Computed values

Compound & Symmetry & Case & Theory & V/N [Å3/atom] \\
\hline
InAl2Ga2Sb5 & Cm & Imm2 order & PET-OMat-S (machine-learned potential) & 31.3 \\
Nb2Co2Al & Immm & - & LDA & 13.8 \\